First-principles data

| Compound | Space group | System | Functional | Remark | Result |
|---|---|---|---|---|---|
| Th2N2BrCl | P21/m | Se substituting for Br, 1 in 4 | PBEsol | doubtful: the moment doesn't fit the electron count, so bands are partly filled on this k-mesh | net spin magnetic moment per cell 0.635 μB; maximum site-projected spin moment 0.142 μB |
| HfSnS4 | P-3m1 | As substituting for S (next to 3 Hf), 1 in 16 | PBE0 | doubtful | net spin magnetic moment per cell 0.000 μB; maximum site-projected spin moment 0.000 μB |
| CuIn2O4 | Fd-3m | neutral oxygen self-interstitial (O_i), 28-atom host supercell | LDA | - | net spin magnetic moment per cell 1.813 μB; maximum site-projected spin moment 0.487 μB |
| InTe | - | zinc substituting for indium (Zn_In) in a sheet, on 1 of 18 sublattice sites | LDA | doubtful: a missing or small moment may come from starting with too little spin, or none | net spin magnetic moment per cell 0.000 μB; maximum site-projected spin moment 0.000 μB |
| ScF3 | Pm-3m | neutral F vacancy, 32-atom cell | PBEsol | - | net spin magnetic moment per cell 1 μB; maximum site-projected spin moment 0.212 μB |
| spinel ZnIn2O4 | Fd-3m | neutral antisite zinc on the indium sublattice (Zn_In), 28-atom host supercell | PBE | doubtful | net spin magnetic moment per cell 0.000 μB; maximum site-projected spin moment 0.000 μB |
| ordered Ge0.25Si0.75O2 | Cmmm | neutral silicon monovacancy (V_Si) (site 1 of 2), 24-atom host supercell | PBE+D3(BJ) | doubtful: the moment doesn't fit the electron count, so bands are partly filled on this k-mesh | net spin magnetic moment per cell 3.689 μB; maximum site-projected spin moment 0.545 μB |
| LiPF6 | R-3 | Ge substituting for P, under +3% of biaxial strain in the (0001) plane (on the ordered crystal's own axes), 1 in 4 | LDA | - | net spin magnetic moment per cell 0.999 μB; maximum site-projected spin moment 0.085 μB |
| ordered Ge0.625Si0.375 | P3m1 | phosphorus substituting for silicon (P_Si) (site 3 of 3), on 1 of 12 sublattice sites | HSE06 | doubtful | net spin magnetic moment per cell 0.459 μB; maximum site-projected spin moment 0.019 μB |
| ordered In0.25Ga0.25Al0.5P | R3m | neutral antisite gallium on the phosphorus sublattice (Ga_P) (next to 3 Al and 1 Ga), 32-atom host supercell | revPBE | doubtful | net spin magnetic moment per cell 0.113 μB; maximum site-projected spin moment 0.014 μB |
| MgZn2O3 | Pmm2 | Ag substituting for Zn (site 3 of 3), 12.5% Ag | r2SCAN+D3(BJ)-ATM | - | net spin magnetic moment per cell 1 μB; maximum site-projected spin moment 0.279 μB |
| ordered In0.5GaAl0.5O3 | R3 | mercury substituting for indium (Hg_In), on 1 of 4 sublattice sites | PBE | - | net spin magnetic moment per cell 0.999 μB; maximum site-projected spin moment 0.133 μB |
| KTaO3 | P4/mmm | neutral oxygen monovacancy (V_O) (site 1 of 2), -1% biaxial strain in the (001) plane, 30-atom supercell | PBEsol | doubtful: the moment doesn't fit the electron count, so bands are partly filled on this k-mesh | net spin magnetic moment per cell 1.177 μB; maximum site-projected spin moment 0.166 μB |
| zinc-blende CdSe | F-43m | neutral cadmium monovacancy (V_Cd), 32-atom host supercell | PBEsol | doubtful: the moment doesn't fit the electron count, so bands are partly filled on this k-mesh | net spin magnetic moment per cell 0.757 μB; maximum site-projected spin moment 0.043 μB |
| ZnSiN2 | P3m1 | indium substituting for zinc (In_Zn), on 1 of 9 sublattice sites | PBEsol | doubtful | net spin magnetic moment per cell 0.000 μB; maximum site-projected spin moment 0.000 μB |
| ordered WS0.5Se1.5 | P3m1 | neutral antisite tungsten on the selenium sublattice (W_Se) (site 1 of 3), 24-atom host supercell | r2SCAN+rVV10 | doubtful | net spin magnetic moment per cell 2 μB |